compound  symmetry  method  remark  result
Ga2AlAs3  I-4m2  HSE03  -  calculated band gap 1.60 eV
Ca4AsPF2  Pmm2  SevenNet-l3i5 (machine-learned potential)  -  volume 22.6 Å³/atom
C$_{4}$F$_{12}$P$_{2}$  P$\bar{1}$  rVV10  -  energy of formation -1.44 eV/atom
FrCsBr2Cl2  P-1  EV93  doubtful  hole mass (harmonic mean over directions) 1.389 m_e